According to a learned potential (on structures that it relaxed and DFT didn't), BaCu2O2 in I41/amd (ion: O, by: vacancy, directions: 1) has a migration barrier for O by vacancies along the easiest path, by a learned potential of 0.63 eV.
According to HSE06, BaYAgSe3 in Cmcm has a computed least direct gap of 2.39 eV, a computed band gap with spin-orbit coupling of 2.00 eV, a density of 5.81 g/cm³ and an energy above competing phases of -16 meV/atom.
At the r²SCAN level, the (001) surface of Ba7CaW8O32 in I-4 shows a surface energy of 0.43 J/m2.
According to r²SCAN, RbNb3O6(TeO3)2 in Pbcm, no. 57 has a net moment of 0.00 μB/atom.